| crystal | space group | case | theory | mean isomer shift against CaSnO3 or SnO2 [mm/s] |
|---|---|---|---|---|
| monoclinic Sn$_{2}$Au$_{3}$Ca | C2/m, No. 12 | 119Sn Mössbauer spectrum | r2SCAN | 2.01 |